CoSi₂(001)/Pca2_1-Hf₀.₅Zr₀.₅O₂(001)/CoSi₂(001) junction in short circuit with Si termination of both electrodes, 10 cation planes thick, ordered alloy, fluorite-type CoSi2 strained to fit the film, abrupt single-domain model, polarization counted from cubic fluorite, at the interface that the polarization points toward
functional: r2SCAN+rVV10
remark: not checked against measurements; the electrode is strained by up to 5.1%
areal density of contacts from the film's O to the electrode's Si: 7.6 per nm²
shortest length of contacts from the film's O to the electrode's Si: 1.73 Å
mean length of contacts from the film's O to the electrode's Si: 1.73 Å
areal density of contacts from the film's Hf to the electrode's Si: 15.1 per nm²
shortest length of contacts from the film's Hf to the electrode's Si: 2.82 Å
mean length of contacts from the film's Hf to the electrode's Si: 2.96 Å